{"compound": "PbY2F8", "space_group": "C2/m", "system": "(110) face", "method": "band alignment in G0W0 (on r2SCAN's bands)", "remark": "edges about 1.0 eV deeper on a face of like energy", "IP (G0W0, most stable surface) [eV]": 9.97, "EA (G0W0, most stable surface) [eV]": 0.80}
{"compound": "Na2SeO4", "space_group": "Fddd", "system": "(011) face", "method": "band alignment in G0W0 (on r2SCAN's bands)", "IP (G0W0, most stable surface) [eV]": 7.78, "depth of the G0W0 quasiparticle conduction band edge below the vacuum level [eV]": 0.34}